Computed values

Within LDA, the B2PbSe4(100) surface (I422, #97) (11.1 Å film) is found to have a computed lowest direct bandgap of 1.564 eV. The (11-20) surface plane of francium potassium iodide (FrKI2) (R-3m, #166) (13.0 Å film) was studied in GGA-PBEsol, where its computed lowest direct bandgap equals 3.281 eV.